{"formula": "hafnium diboride", "sg": "#164", "case": "Sn_Hf, 1/18 substitution", "xc": "r2SCAN", "density of states within about 0.4 eV of the Fermi level [states/eV per atom]": 0.109}
{"formula": "(1 1 0) NbRuRhAl surface", "sg": "#99", "case": "t_film = 4.2 Å", "xc": "r2SCAN+SOC", "work function [eV]": 4.54}
{"formula": "MnNi2Cu", "sg": "I4/mmm", "case": "(100) surface, 3.6 Å film", "xc": "HSE06", "remark": "doubtful", "work function [eV]": 4.26}
{"formula": "Ca2MnI6", "sg": "P-31m", "case": "sheet, 2 layers", "xc": "SOGGA", "net magnetic moment [μB/atom]": 0.56}
{"formula": "(10-10) TaCrGe surface", "sg": "#189", "case": "t_film = 5.8 Å", "xc": "PBEsol", "mean distance to the nearest neighbour [Å]": 2.510, "distance between the film's outermost nuclei [Å]": 4.219, "shortest distance between two atoms [Å]": 2.401}
{"formula": "(0 0 1) TiZnBi surface", "sg": "#139", "case": "t_film = 13.7 Å", "xc": "HSE06", "calculated band gap [eV]": 0.00}
{"formula": "Bi2Se2Te", "sg": "Immm", "case": "(100) surface, 12.7 Å film", "xc": "r2SCAN+D3(BJ)", "ionization energy [eV]": 5.35}
{"formula": "(0 0 1) V4CuTe8 surface", "sg": "#216", "case": "t_film = 5.4 Å", "xc": "r2SCAN", "mean distance to the nearest neighbour [Å]": 2.597, "distance between the film's outermost nuclei [Å]": 3.260, "shortest distance between two atoms [Å]": 2.592}
{"formula": "CsThS2F", "sg": "P21/m", "case": "(100) surface, 7.9 Å film", "xc": "PET-MAD-S 1.6 (machine-learned potential)", "surface energy [J/m2]": 0.46}
{"formula": "Hf4MoPd3", "sg": "#123", "xc": "LDA", "density of states within about 0.4 eV of the Fermi level [states/eV per atom]": 0.879}
{"formula": "Cs2LiMnH6", "sg": "#164", "xc": "PBEsol+SOC", "calculated widest gap near the Fermi level [eV]": 1.051, "calculated gap between filled and empty levels [eV]": 0.165}
{"formula": "CdHg4Te5", "sg": "#8", "case": "Ga_Hg (site 2 of 2), 1/12 substitution", "xc": "HSE06", "calculated gap between filled and empty levels [eV]": 0.000}
{"formula": "Ta2Ru5Co", "sg": "#123", "case": "V_Co⁰, periodic cell with 32 atoms", "xc": "r2SCAN+rVV10", "density of states within about 0.4 eV of the Fermi level [states/eV per atom]": 1.084}
{"formula": "ZrSn2S4Se2", "sg": "#12", "case": "isolated sheet, 1L nanosheet", "xc": "r2SCAN+rVV10", "electron affinity [eV]": 5.61}
{"formula": "Y3Te2S2", "sg": "#2", "case": "V_Y⁰ (next to 3 S and 3 Te), 35-atom supercell, referenced to the pure elements", "xc": "PBEsol", "remark": "doubtful: it relaxed to a cell whose proportions differ from the given one's by over 8%", "formation energy [eV]": 3.53}
{"formula": "Ga6N4PAs", "sg": "#156", "case": "Fe_Ga (site 5 of 6), 1/18 substitution", "xc": "r2SCAN", "lattice constant a [Å]": 3.417, "lattice constant c [Å]": 17.03, "mean distance from the doped site to its 4 nearest neighbours [Å]": 2.100, "change in volume per atom [%]": -0.387}
{"formula": "orthorhombic silicon(IV) sulfide", "case": "Se_Si, 1/12 substitution", "xc": "r2SCANh", "calculated widest gap near the Fermi level [eV]": 2.860, "calculated gap between filled and empty levels [eV]": 2.860}
{"formula": "CaPbMoO5", "sg": "Imm2", "xc": "r2SCAN", "median energy of the optical transitions [eV]": 6.860}
{"formula": "Na3Ba3PBi2", "sg": "#157", "case": "V_Ba⁰, 27-atom supercell, referenced to the pure elements", "xc": "HSE06", "remark": "doubtful: it includes the strain energy of another functional's geometry", "formation energy [eV]": 4.05}
{"formula": "HfS2Br2", "sg": "#12", "case": "isolated sheet, 2 monolayers", "xc": "SCAN+rVV10", "ionization energy [eV]": 6.32}
{"formula": "K2Ni4Te3Se", "sg": "Amm2", "xc": "SevenNet-0 (machine-learned potential)", "elastic Debye temperature [K]": 133.7}
{"formula": "Ca2Cu3ZnGa4", "sg": "P-4m2", "case": "neutral Ga-on-Cu antisite (4-fold site), 30-atom cell", "xc": "r2SCAN+D3(BJ)", "density of states within about 0.4 eV of the Fermi level [states/eV per atom]": 0.363}
{"formula": "Ca5GaGe2", "sg": "#140", "case": "V_Ga⁰, periodic cell with 32 atoms", "xc": "r2SCAN", "density of states within about 0.4 eV of the Fermi level [states/eV per atom]": 0.537}
{"formula": "Zr2NbCN2", "sg": "P-3m1", "case": "Si substituting for C, 11.1% Si", "xc": "r2SCAN", "lattice constant a [Å]": 3.255, "lattice constant c [Å]": 7.926, "mean distance from the doped site to its 6 nearest neighbours [Å]": 2.474, "change in volume per atom [%]": 1.864}